DFT results

C4N4RuSr3 (space group Cm, #8) by r2SCAN+rVV10 → static permittivity 15.1
thenardite (Na2O4S) by r2SCAN+rVV10 → static permittivity 5.1; vs lab value: static permittivity 7.9 (298 K)
Ag2I6Pd (space group C2/m, #12) by r2SCAN+rVV10 → static permittivity 13.4
C3Cr2N6 (space group R-3c, #167) by PBEsol+U → static permittivity 11.0
BaBr2Cl4 (space group I422, #97) by DFT (r2SCAN) → static permittivity 19.7
TlAsTe2 (space group R-3m) by r2SCAN+rVV10 → static permittivity 435.9
K3AuSe2 (space group R-3c) by r2SCAN+rVV10 → static permittivity 6.2
Cs2Li2ZrPo4 (space group C2/m) by DFT (r2SCAN) → static permittivity 74.5
As2Mg6O21V4 (space group C2, #5) by DFT (r2SCAN) → static permittivity 28.6
O5STi (space group Cmc2_1, #36) by r2SCAN+D4 → static permittivity 19.0
CdKScTe3 (space group Cmcm, #63) by DFT (r2SCAN) → static permittivity 21.1
LiPSr (space group Pnma, #62) by r2SCAN+rVV10 → static permittivity 17.1
Ga2N4ZnZr (space group R3m, #160) by r2SCAN+rVV10 → static permittivity 22.5
Na2O3Si (space group Cc, #9) by r2SCAN+rVV10 → static permittivity 8.7
AlCo3O6 (space group C2/m, #12) by DFT (r2SCAN) → static permittivity 10.8
CaMg2TeO6 (space group R3) by DFT (r2SCAN) → static permittivity 9.9